First-principles data

Formula	Symmetry	Case	Theory	Remark	⁴⁷Ti quadrupolar coupling constant [MHz]	net spin within the atom's Voronoi cell [electrons]
anatase titanium dioxide	I4_1/amd	Al at the Ti position neighboring a missing O atom, charge +2, spin 1/2, about C1 symmetry, nucleus: Ti with 6 O at 1.82 to 2.11 Å, 2.11 Å from the atom with the most spin	r²SCAN on HSE06 geometries	the defect's images may have set the spin's place	19.1	-0.021